Computed values

r2SCAN+rVV10 predicts that a neutral O atom on C's site in H-covered 3C-SiC(001)-2×1 (1.52 nm² cell) (remark: this method missed its lab check; includes a rearrangement of the surface) has a segregation energy E(L2) − E(L8) of -0.72 eV, a segregation energy from the eighth atomic layer to the fourth atomic layer (between the dimer rows) (negative if favourable) of 0.16 eV, a segregation energy from the eighth atomic layer to the fourth atomic layer (under a dimer row) (negative if favourable) of 0.31 eV and a segregation energy E(L6) − E(L8) of 0.05 eV.